Simulation summary

When a Rh-for-Ti substitution (Rh_{Ti}) in rutile titanium dioxide (P4₂/mnm, No. 136) (charge +2, spin 3/2, about C2 symmetry, nucleus: Ti with 6 O at 1.80 to 2.19 Å, 3.07 Å from the atom with the most spin, mean of 2 alike) is calculated with r2SCAN on HSE06 geometries (remark: not checked against measurements; the ground state is unsure), the e²qQ/h of ⁴⁷Ti is 20.5 MHz.